Formula; Symmetry; Functional; Result
monoclinic CuAu6Sn intermetallic; C2/m, monoclinic; r²SCAN; "electrons per atom (filled shells, Cu 3d) 9.8; band centre from the Fermi level (filled shells, Cu 3d) -2.75 eV; electrons per atom (filled shells, Au 5d) 9.7; band centre from the Fermi level (filled shells, Au 5d) -4.51 eV; electrons per atom (filled shells, Sn 5s) 1.7; band centre from the Fermi level (filled shells, Sn 5s) -7.34 eV"
orthorhombic SrAg10Al2 intermetallic; Fmmm, orthorhombic; r²SCAN; "quadrupole coupling size (Al) 2.44 MHz; highest NQR line (Al) 0.732 MHz"